Task: estimate the PET-OMat-S (machine-learned potential) result for trigonal LaScAl2O6 (P-3m1, No. 164) (uniaxially strained by +1.5% along [11-20], zero transverse strain).
Answer: strain energy per atom 1.758 meV per atom and stress along the uniaxial loading direction (positive for tension) 3.057 GPa

Task: estimate the SevenNet-l3i5 (machine-learned potential) result for rhombohedral nickel titanate (R32, No. 155) (-4.5% biaxial strain parallel to (0001), zero out-of-plane strain) (remark: not the ground state).
Answer: strain energy per atom 63.13 meV per atom and half-trace of the in-plane stress tensor (compression negative) -25.32 GPa

Task: estimate the MACE-MPA-0 (machine-learned potential) result for NiAs-type NbS (P63/mmc) (-2.25% uniaxial strain along [11-20], other dimensions held).
Answer: strain energy per atom 7.571 meV per atom and stress along the uniaxial loading direction (positive for tension) -7.091 GPa

Q: What does PET-MAD-S 1.6 (machine-learned potential) give for CsPbBr3 (P4/mbm) (-1% uniaxial strain along [100])?
A: The strain energy per atom is 0.235 meV per atom and the stress along the uniaxial loading direction (positive for tension) is -0.184 GPa.

Task: estimate the PET-OMat-S (machine-learned potential) result for orthorhombic W2MoGe2Si4 (Fmm2, No. 42) (+1.5% shear deformation between [001] and [100]).
Answer: strain energy per atom 1.014 meV per atom and shearing stress (τ) 1.520 GPa

Task: estimate the vdW-DF2 result for trigonal InSiTe3 (P-31m, No. 162) (+1% biaxial strain parallel to (0001), zero out-of-plane strain).
Answer: strain energy per atom 1.558 meV per atom and half-trace of the in-plane stress tensor (compression negative) 0.679 GPa

Task: estimate the DFT-PBEsol result for D024 TiPt3 (P63/mmc, No. 194) (biaxially strained by +2% in the (0001) plane).
Answer: strain energy per atom 16.13 meV per atom and half-trace of the in-plane stress tensor (compression negative) 8.717 GPa

Task: estimate the DFT-PBEsol result for rhombohedral CsTcF6 (R-3m, No. 166) (+3% biaxial strain parallel to (0001), zero out-of-plane strain).
Answer: strain energy per atom 0.888 meV per atom and half-trace of the in-plane stress tensor (compression negative) 0.666 GPa

Task: estimate the DFT-r2SCAN result for monoclinic Cu2InGa4 (C2/m, No. 12) (biaxially strained by -1.5% in the (100) plane) (remark: doubtful).
Answer: strain energy per atom 2.992 meV per atom

Task: estimate the DFT-PBEsol result for B2 PdAl (biaxially strained by +1.6% in the (001) plane) (remark: doubtful: the k-mesh, or the interpolation on it, may be too coarse).
Answer: strain energy per atom 1.782 meV per atom and half-trace of the in-plane stress tensor (compression negative) 1.890 GPa

Task: estimate the DFT-HSE06 result for Ti2Fe2Rh2GaAl (P-4m2) (+6.75% shear strain between [100] and [001]).
Answer: strain energy per atom 29.02 meV per atom and shearing stress (τ) 10.75 GPa

Q: What does MACE-MPA-0 (machine-learned potential) give for MnAl12 (Im-3) (-1.5% biaxial strain in the (001) plane)?
A: The strain energy per atom is 3.161 meV per atom and the half-trace of the in-plane stress tensor (compression negative) is -2.239 GPa.

Q: What does DFT-PBEsol give for orthorhombic bismuth tungstate (Aea2, No. 41) (biaxially strained by -1.5% in the (001) plane)?
A: The strain energy per atom is 3.728 meV per atom and the half-trace of the in-plane stress tensor (compression negative) is -2.955 GPa.

Q: What does r²SCAN+rVV10 give for rhombohedral LaYScAlO6 (R3, No. 146) (uniaxially strained by -1.5% along [11-20], zero transverse strain)?
A: The strain energy per atom is 2.986 meV per atom and the stress along the uniaxial loading direction (positive for tension) is -4.791 GPa.

Q: What does PET-OMat-S (machine-learned potential) give for tetragonal Ti3RuCoCu (I4/mmm, No. 139) (biaxially strained by -1.5% in the (001) plane)?
A: The strain energy per atom is 3.894 meV per atom and the half-trace of the in-plane stress tensor (compression negative) is -2.880 GPa.

Q: What does DFT-PBEsol give for Ga2InPAs2 (P3m1) (-3% biaxial strain in the (0001) plane)?
A: The strain energy per atom is 21.01 meV per atom and the half-trace of the in-plane stress tensor (compression negative) is -4.891 GPa.

Task: estimate the MACE-MPA-0 (machine-learned potential) result for rhombohedral Mg2Sn5S5Se2 (R3m, No. 160) (biaxially strained by -0.8% in the (10-10) plane).
Answer: strain energy per atom 0.763 meV per atom and half-trace of the in-plane stress tensor (compression negative) -0.635 GPa

Q: What does DFT-PBEsol give for rhombohedral InGa2B2Bi5 (R3m, No. 160) (+3.6% biaxial strain parallel to (0001), zero out-of-plane strain) (remark: doubtful)?
A: The strain energy per atom is 22.29 meV per atom.

Task: estimate the PET-OMAD-S (machine-learned potential) result for Co2AlSn2 (P-3m1) (-1% biaxial strain in the (10-10) plane).
Answer: strain energy per atom 2.296 meV per atom and half-trace of the in-plane stress tensor (compression negative) -2.363 GPa

Q: What does CHGNet 0.3.0 (machine-learned potential) give for Pt8SeS7 (P1) (+0.8% uniaxial strain along [010])?
A: The strain energy per atom is 0.167 meV per atom and the stress along the uniaxial loading direction (positive for tension) is 0.343 GPa.

Q: What does DFT-PBEsol give for tetragonal germanium disulfide (I-42d, No. 122) (uniaxially strained by +3% along [001])?
A: The strain energy per atom is 0.934 meV per atom and the stress along the uniaxial loading direction (positive for tension) is 0.433 GPa.

Task: estimate the SevenNet-l3i5 (machine-learned potential) result for tetragonal Pd8SeS (P-4, No. 81) (uniaxially strained by +1.6% along [100]).
Answer: strain energy per atom 1.229 meV per atom and stress along the uniaxial loading direction (positive for tension) 1.554 GPa

Task: estimate the EAM (force field) result for tetragonal Ti3Cu4 (I4/mmm, No. 139) (uniaxially strained by +1.5% along [110]).
Answer: strain energy per atom 0.968 meV per atom and stress along the uniaxial loading direction (positive for tension) 1.490 GPa

Q: What does r²SCAN+D3(BJ) give for monoclinic molybdenum diselenide (P21/m, No. 11) (biaxially strained by -1.2% in the (001) plane)?
A: The strain energy per atom is 4.085 meV per atom and the half-trace of the in-plane stress tensor (compression negative) is -2.506 GPa.

Task: estimate the SCAN+rVV10 result for trigonal GeSb4Se7 (P-3m1, No. 164) (uniaxially strained by +1.5% along [1-100]).
Answer: strain energy per atom 1.319 meV per atom and stress along the uniaxial loading direction (positive for tension) 1.134 GPa

Task: estimate the CHGNet 0.3.0 (machine-learned potential) result for Ni2In3 (P-3m1) (+1.2% uniaxial strain along [0001]).
Answer: strain energy per atom 0.701 meV per atom and stress along the uniaxial loading direction (positive for tension) 0.978 GPa

Q: What does PET-MAD-S 1.6 (machine-learned potential) give for rhombohedral Pb4STe3 (R-3m, No. 166) (biaxially strained by -3% in the (0001) plane)?
A: The strain energy per atom is 10.11 meV per atom and the half-trace of the in-plane stress tensor (compression negative) is -1.643 GPa.

Task: estimate the PET-OMat-S (machine-learned potential) result for monoclinic Ca2ZrSnS6 (P21/c, No. 14) (biaxially strained by +1.6% in the (001) plane).
Answer: strain energy per atom 4.440 meV per atom and half-trace of the in-plane stress tensor (compression negative) 1.903 GPa

Q: What does PET-OMAD-S (machine-learned potential) give for rhombohedral W7Co6 (R-3m, No. 166) (biaxially strained by +1.2% in the (10-10) plane)?
A: The strain energy per atom is 5.673 meV per atom and the half-trace of the in-plane stress tensor (compression negative) is 5.750 GPa.

Q: What does PET-MAD-S 1.6 (machine-learned potential) give for trigonal bismuth selenide (P31c, No. 159) (biaxially strained by +1% in the (10-10) plane)?
A: The strain energy per atom is 0.821 meV per atom and the half-trace of the in-plane stress tensor (compression negative) is 0.393 GPa.

Task: estimate the SevenNet-l3i5 (machine-learned potential) result for Cu4Ag3Sn3 (P3m1) (-4.5% biaxial strain in the (0001) plane).
Answer: strain energy per atom 24.09 meV per atom and half-trace of the in-plane stress tensor (compression negative) -4.394 GPa

Q: What does DFT-PBEsol give for 2H-copper aluminum oxide (P63/mmc, No. 194) (+2.25% shear deformation between [1-100] and [0001])?
A: The strain energy per atom is 0.606 meV per atom and the shearing stress (τ) is 0.854 GPa.